Computed values

According to HISS, oxygen-vacancy–nitrogen complex near the interface of an amorphous SiO2 film on amorphous InGaZnO4 (5.6 Å into the amorphous SiO2 from interface 1) (remark: one site in one model; includes a wider rearrangement of the stack; an unsure charge correction; the same calculation in HSE06 missed its lab check) has a (+3/+2) charge transition level above the VBM of amorphous InGaZnO4 of 1.59 eV.